{"formula": "Fe4Co3Mn", "sg": "I4/mmm", "xc": "BEEF-vdW", "net moment [μB/atom]": 2.19}
{"formula": "CeSF", "sg": "P63/mmc", "xc": "TM", "net moment [μB/atom]": 0.33}
{"formula": "CrPd8", "sg": "I4/mmm", "case": "spins alternating (001) planes", "xc": "GGA-PBEsol", "net moment [μB/atom]": 0.00}
{"formula": "Mn3Al2Si", "sg": "Cmmm", "xc": "GGA-PBEsol", "net moment [μB/atom]": 1.01}